First-principles data

Sr8RuPtO12 (No. 148); r2SCAN meta-GGA; density: 6.019 g/cm³; mean distance to the nearest neighbour: 2.239 Å; lattice constant a: 9.786 Å; lattice constant c: 11.87 Å; mean distance from the Pt site to its 6 nearest neighbours: 2.072 Å
MoFe2AuN (No. 123); DFT (PBEsol); density: 11.41 g/cm³; mean distance to the nearest neighbour: 2.120 Å; lattice constant a: 3.892 Å; lattice constant c: 4.020 Å; mean distance from the Mo site to its 2 nearest neighbours: 2.010 Å
Mn2CuC (No. 166); r2SCAN meta-GGA; density: 6.984 g/cm³; mean distance to the nearest neighbour: 2.141 Å; lattice constant a: 2.843 Å; lattice constant c: 18.89 Å; mean distance from the Cu site to its 12 nearest neighbours: 2.730 Å
Bi12ZrO20 sillenite; HSE06 hybrid DFT; density: 8.916 g/cm³; mean distance to the nearest neighbour: 2.067 Å; lattice constant a: 10.28 Å; mean distance from the Zr site to its 4 nearest neighbours: 1.971 Å
Ba2CaNbS6 (C2/m); r2SCAN meta-GGA; density: 3.849 g/cm³; mean distance to the nearest neighbour: 2.611 Å; lattice constant a: 12.36 Å; lattice constant b: 6.859 Å; lattice constant c: 7.459 Å; β of the conventional cell: 125.0 °
Ni4In3Sn3 (P3m1); r2SCAN meta-GGA; density: 8.321 g/cm³; mean distance to the nearest neighbour: 2.555 Å; lattice constant a: 4.123 Å; lattice constant c: 12.68 Å; mean distance from the Ni site to its 8 nearest neighbours: 2.642 Å
HfW3C2N2 (No. 166); DFT (PBEsol); density: 15.36 g/cm³; mean distance to the nearest neighbour: 2.152 Å; lattice constant a: 3.119 Å; mean distance from the W site to its 6 nearest neighbours: 2.169 Å
NaBaCdBi (F-43m); HSE06 hybrid DFT; density: 5.840 g/cm³; mean distance to the nearest neighbour: 3.543 Å; lattice constant a: 8.183 Å; mean distance from the Cd site to its 8 nearest neighbours: 3.543 Å
Sc2MnIr2NiAl2 (No. 115); DFT (PBEsol); density: 9.331 g/cm³; mean distance to the nearest neighbour: 2.641 Å; lattice constant a: 4.306 Å; lattice constant c: 6.161 Å; mean distance from the Sc site to its 8 nearest neighbours: 2.647 Å
ordered Zn0.875Hg0.125Se0.875Te0.125 (No. 156); r2SCAN meta-GGA; density: 5.729 g/cm³; mean distance to the nearest neighbour: 2.477 Å; lattice constant a: 4.078 Å; lattice constant c: 26.95 Å; mean distance from the Zn site to its 4 nearest neighbours: 2.492 Å
La4CoRh5Sn4 (No. 6); DFT (PBEsol); density: 8.939 g/cm³; mean distance to the nearest neighbour: 2.836 Å; lattice constant a: 8.114 Å; lattice constant b: 4.687 Å; lattice constant c: 8.288 Å; β of the conventional cell: 109.0 °
ordered Sr0.5Ca0.5PdCd2Si (No. 5); r2SCAN meta-GGA; density: 6.442 g/cm³; mean distance to the nearest neighbour: 2.686 Å; lattice constant a: 6.169 Å; lattice constant b: 11.46 Å; lattice constant c: 6.172 Å; β of the conventional cell: 91.25 °
Pd6Cu2B (No. 225); r2SCAN meta-GGA; density: 10.34 g/cm³; mean distance to the nearest neighbour: 2.204 Å; lattice constant a: 7.930 Å; mean distance from the Cu site to its 12 nearest neighbours: 2.804 Å
Hf3Ga3Al2 (No. 47); r2SCAN meta-GGA; density: 9.402 g/cm³; mean distance to the nearest neighbour: 2.814 Å; lattice constant a: 3.986 Å; lattice constant b: 4.177 Å; lattice constant c: 8.471 Å; mean distance from the Hf site to its 12 nearest neighbours: 2.938 Å
LaPd3 (No. 194); DFT (PBEsol); density: 10.58 g/cm³; mean distance to the nearest neighbour: 2.864 Å; lattice constant a: 5.872 Å; lattice constant c: 9.633 Å; mean distance from the La site to its 12 nearest neighbours: 2.956 Å
Cu3AuTe2 (No. 214); r2SCAN meta-GGA; density: 9.167 g/cm³; mean distance to the nearest neighbour: 2.667 Å; lattice constant a: 9.766 Å; mean distance from the Cu site to its 10 nearest neighbours: 2.885 Å
Au6In (No. 148), under an applied pressure of 5 GPa; r2SCAN meta-GGA (remark: doubtful); density: 17.46 g/cm³
CuScBrI3 (No. 1); r2SCAN+rVV10; density: 4.340 g/cm³; mean distance to the nearest neighbour: 2.543 Å; lattice constant a: 5.934 Å; lattice constant b: 6.188 Å; lattice constant c: 7.306 Å; mean distance from the Cu site to its 2 nearest neighbours: 2.539 Å
VZnCd2In3 (C2/m); DFT (PBEsol); density: 7.921 g/cm³; mean distance to the nearest neighbour: 2.902 Å; lattice constant a: 9.998 Å; lattice constant b: 5.902 Å; lattice constant c: 5.919 Å; β of the conventional cell: 124.6 °
Gd3O (No. 182); DFT (PBEsol); density: 8.797 g/cm³; mean distance to the nearest neighbour: 2.441 Å; lattice constant a: 6.134 Å; lattice constant c: 5.652 Å; mean distance from the Gd site to its 2 nearest neighbours: 2.441 Å
WTiSn2Te8 (No. 12); r2SCAN meta-GGA; density: 6.428 g/cm³; mean distance to the nearest neighbour: 2.797 Å; lattice constant a: 14.04 Å; lattice constant b: 8.580 Å; lattice constant c: 7.511 Å; β of the conventional cell: 121.7 °
SrIn5O8 (No. 216); r2SCAN meta-GGA; density: 6.325 g/cm³; mean distance to the nearest neighbour: 2.203 Å; lattice constant a: 9.395 Å; mean distance from the Sr site to its 4 nearest neighbours: 2.329 Å
SrNiPdSi (P-3m1); r2SCAN meta-GGA; density: 5.896 g/cm³; mean distance to the nearest neighbour: 2.549 Å; lattice constant a: 4.128 Å; lattice constant c: 10.72 Å; shortest distance from Pd to another atom: 2.458 Å
Ti3Nb3Pd2 (No. 155); r2SCAN meta-GGA; density: 7.944 g/cm³; mean distance to the nearest neighbour: 2.620 Å; lattice constant a: 7.206 Å; lattice constant c: 8.857 Å; mean distance from the Pd site to its 12 nearest neighbours: 2.852 Å